Simulation summary

crystal & symmetry & functional & remark & result \\
\hline
BaHfK$_2$O$_4$ & P2/c & r2SCAN & - & density 5.51 g cm⁻³; signed distance to the hull of all other phases (positive above) 46 meV per atom; E$_{coh}$ 5.41 eV per atom \\
Cr$_3$Ir$_4$O$_{14}$ & Pnnm & r2SCAN+U & - & heat of formation -1.5 eV per atom \\
SbSe$_2$Tl & R$\bar{3}$m & r2SCAN & - & density 6.97 g cm⁻³; E$_{coh}$ 2.81 eV per atom \\
I-Cu$_2$MoS$_4$ & I$\bar{4}$2m & r2SCAN+rVV10 & - & volume 21 Å^3/atom \\
BaMn2O(PO4)2 & C2 & r2SCAN+U & the magnetic order is undecided & largest atom-resolved magnetic moment 3.26 μ_B; net magnetization 0.50 T; energy of the lowest non-ferromagnetic order relative to the ferromagnetic state 0.0 meV per magnetic atom \\
B$_2$FeO$_4$ & R$\bar{3}$ & r2SCAN+U & - & volume 9 Å^3/atom \\
Er$_2$Ge$_2$Mg & P4/mbm & PBE & - & heat of formation -0.8 eV per atom \\
CrInSe$_3$ & R3m & r2SCAN+rVV10 & - & volume 24 Å^3/atom \\